Calculated properties

Calculations on C34H20F4O2 (No. 2) (at 6 GPa) with r2SCAN+rVV10 (remark: doubtful) yield a harmonic average of the effective mass of holes over crystal directions of 1.374 m₀.
Calculations on Fe2Ba2OSe2Br2 (No. 139) with PBEsol yield a volume of 22 Å³ per atom.